compound; space group; theory; remark; result
CHf2In2; No. 166; HSE; doubtful: it includes the strain energy of another functional's geometry; ΔHf -0.62 eV/atom
AgAuIn4Yb2; No. 38; SCAN; doubtful; D(E) averaged from about 0.2 eV below to about 0.2 eV above EF 0.308 states/eV per atom